Simulation summary

| Formula | Case | Theory | Ge-Ge distance (bond to the leaving group) [Å] | Magnitude of the imaginary frequency [cm-1] | Ge-Br distance (forming bond) [Å] | Angle between the forming bond and the bond to the leaving group [degrees] |
|---|---|---|---|---|---|---|
| transition state in the aqueous oxidation of the Ge-Ge bond of Ge(GeH3)(OH)2-GeH3 (a cluster model of germanium) by Br2 | 3 further explicit waters, etchant at 1 mol/L, one-step oxidation; at this point: 2 Ge-Br bonds form, Ge-Ge breaks and Br-Br breaks | B3LYP-D4/C-PCM | 2.639 | 121 | 3.033 | 63 |